{"compound": "Ru5Ag3", "space_group": "Amm2", "method": "PBEsol", "formation energy per atom [eV atom⁻¹]": 0.6}
{"compound": "Rh2CdZn3", "space_group": "Cmmm", "method": "r2SCAN", "formation energy per atom [eV atom⁻¹]": -0.3}